Computed values

We ran DFT-r2SCAN on an O atom (bonded to 1 Ga and 2 Zn; 3.16 Å from the defect) at interstitial H (charge -1; as H on metal; nearest metals In at 1.9 Å, In at 2.1 Å, Ga at 3.1 Å, Ga at 3.1 Å and Zn at 3.4 Å) in reduced-density amorphous InGaZnO4 (ρ = 5.24 g cm⁻³) (remark: such values missed their lab check; a learned potential made the glass; usually not the lowest form at this charge) and found that its ¹⁷O QCC (C_Q) is 4.63 MHz and its quadrupolar asymmetry is 0.60.